rev-vdW-DF2 predicts that Hf5Sc3In in Fmm2 (remark: doubtful: it includes the strain energy of another functional's geometry) has a formation energy of -0.09 eV/atom.
DFT (PBEsol) predicts that CdSiSr2 in Amm2 (remark: doubtful) has an e-ph coupling constant of 0.301 and an electronic mean free path ℓ at 300 K of 3.952 nm.
DD-RSH-CAM gives Ba2O3Zn in C2/c a computed direct band gap of 5.784 eV.
DFT-LDA predicts that AgCs3K2Sb2 in R-3m (-4.5% (0001) biaxial strain) has a computed direct band gap of 1.398 eV.
MACE-MPA-0 (machine-learned potential) gives Si8Ta3Ti in C222 a mean atomic volume of 14.4 Å³ per atom.
vdW-DF3-opt2 predicts that Al4InN2P3 in R3m (+3% (10-10) biaxial strain) has a computed band gap of 0.00 eV.
HSE06 hybrid DFT gives MnCu4In in F-43m a total magnetic moment per atom of 0.72 μB per atom.
B3PW91 predicts that Ag2O4SiZn in I-42m has a computed direct band gap of 2.670 eV.